Task: estimate the r2SCAN+rVV10 result for the band of the O-H stretch of hydrogen-bonded OH bonded to Si (one mode per cell) at the reacting site after the step O-H* + O-HfBr3* → (O)2HfBr2* + HBr (earlier: HfBr4 binds at O-H and loses Br as HBr) on amorphous SiO2 with 4.1 OH per nm² (1.5 nm² cell) (remark: one small patch, and a learned potential made the glass; the product may have lower forms).
Answer: average bond length for the stretching mode 0.972 Å, Cartesian interatomic force constant along the bond 44.1 eV/Å² and d(H···O) 1.80 Å